Simulation summary

Si3GeSn2 (P3m1), -3% biaxial strain in the (0001) plane, other dimensions held / GGA-PBEsol / near-Fermi-level density of states (DOS, window half-width ≈ 0.4 eV): 0.191 states/eV per atom / E_strain: 24.04 meV/atom / mean in-plane stress (negative in compression): -5.313 GPa
CsAgS3 (C2/c) / revM06 / calculated band gap: 3.9 eV
CrAs₂ (Pnn2) / N12 / magnetization M: 0.0 μB per atom
Be₂CdZn₂Se₅ (I4̄m2) / PET-OMat-S (machine-learned potential) / softest optical mode frequency at q = 0 (negative if unstable): 40.48 cm⁻¹
W2S3 (P21/m), +0.5% biaxial strain in the (001) plane / r²SCAN / atomic volume: 17 A^3/atom
C12H10Cl2CdN2O4 (P-1) / r²SCAN+D3(BJ) (remark: doubtful) / hole effective mass (harmonic mean over directions): 1.804 mₑ
L10 NiFe / vdW-DF2 / softest optical mode frequency at q = 0 (negative if unstable): 166.0 cm⁻¹
HfPdAgAl (P-42m) / MACE-MPA-0 (machine-learned potential) / frequency of the highest optical mode at Γ in the computed cell: 242.6 cm⁻¹ / ΔE relative to the F4̄3m configuration: 5.254 meV/atom
CClN (Pmmn), on the lattice of CBrN / r²SCAN+D3(BJ) (remark: doubtful) / hole effective mass (harmonic mean over directions): 4.386 mₑ
ordered Mo₀.₅W₀.₅N₂ (P6̄m2), +3% biaxial strain in the (11-20) plane, other dimensions held / r²SCAN / hole effective mass (harmonic mean over directions): 0.450 mₑ / E_strain: 48.85 meV/atom / mean in-plane stress (negative in compression): 25.81 GPa
ordered Ti₀.₂₅Zr₀.₇₅S₀.₂₅Se₁.₇₅ (P3m1), +3.6% biaxial strain in the (0001) plane / rVV10 / atomic volume: 26 A^3/atom
ordered ZrTa₂MoSi₁.₅Ge₀.₅ (C2) / GGA-PBEsol / ΔEf: -0.5 eV atom⁻¹
CrFe₅Ni (R3m) / GGA-PBEsol (remark: doubtful) / magnetization M: 0.7 μB per atom
V₃W₂ (C2/m) / GGA-PBEsol / softest optical mode frequency at q = 0 (negative if unstable): 119.9 cm⁻¹
Cu₃Se₂ (R32) / r²SCAN / elastic tensor component C33: 91.87 GPa / elastic tensor component C44: 17.80 GPa / VRH Poisson's ratio: 0.381 / longitudinal wave speed cL in a polycrystal: 3.888 km/s / transverse elastic wave velocity in the polycrystal: 1.708 km/s / Debye temperature derived from elastic moduli: 224.1 K
Ti₂RuNiSb₂ (I4̄2d) / GGA-PBEsol / hole effective mass (harmonic mean over directions): 0.773 mₑ
Pb₄Rh₂Au₂CN (I4/mmm) / OFR2 (remark: doubtful: it includes the strain energy of another functional's geometry) / ΔEf: 0.4 eV atom⁻¹
Ag₅Au₂ (I4/mmm), +2% biaxial strain in the (100) plane / HSE / atomic volume: 18 A^3/atom
Mg2ScAu2Ga2 (R-3m) / HSE / near-Fermi-level density of states (DOS, window half-width ≈ 0.2 eV): 0.248 states/eV per atom
Sn₄N₅ (C2/m) / HSE / ΔEf: 0.5 eV atom⁻¹
ScZr₇ (Immm) / r²SCAN / ΔEf: 0.0 eV atom⁻¹
Sr₄PbSe₅ (I4/mmm) / SevenNet-l3i5 (machine-learned potential) / K0: 41 GPa
Rh₂NiAl₄ (R3̄m) / SevenNet-l3i5 (machine-learned potential) / atomic volume: 15 A^3/atom
Mg₂Ga₂O₅ (P6₃/mmc), on the lattice of Mg2In2O5 / TASK / median photon energy of the optical transitions: 9.705 eV
Fe₇Rh₃PdNi₃ (P4mm), on the lattice of Fe7Co3PdNi3 / r²SCAN (remark: doubtful: it relaxed to a cell whose proportions differ from the given one's by over 8%) / magnetization M: 1.9 μB per atom
CaAuBi (P63/mmc) / rev-vdW-DF2 / softest optical mode frequency at q = 0 (negative if unstable): -65.28 cm⁻¹
CoCuAl (I4mm), +0.75% uniaxial strain along [100] / LAK / near-Fermi-level density of states (DOS, window half-width ≈ 0.2 eV): 0.435 states/eV per atom / average vF: 4.381 10⁵ m/s
Zr₃Pt₄Sb₄ (I4̄2m) / GGA-PBEsol (remark: without LO-TO splitting) / maximum zone-center phonon frequency (no LO-TO splitting): 233 cm⁻¹
C₆N₄ (P2₁/c) / HSE06+D3(BJ) / calculated band gap: 3.2 eV
Ca₂HgO₂Cl₂ (C2/m) / MACE-MPA-0+D3(BJ) (machine-learned potential) / K0: 51 GPa
Mg₆SSeTe₄ (P3m1) / r²SCAN / electron effective mass: 0.28 mₑ
Sr2TcO4 (I4/mmm) / r²SCAN+rVV10 (remark: doubtful: it includes the strain energy of another functional's geometry) / ΔEf: -2.6 eV atom⁻¹